Simulation summary

With DFT-PBEsol, we obtain for Al5 Ti1 (P-62m, No. 189) (remark: doubtful: it includes the strain energy of another functional's geometry) a ΔH_mix from the P63/mmc end members Ti and Al of -88.14 meV atom⁻¹.
Calculations on Ti5Al (P-62m) with DFT-PBE (remark: doubtful: the cell and its end members may not have kept one structure) yield a ΔH_mix from the P63/mmc end members Ti and Al of -160.8 meV atom⁻¹.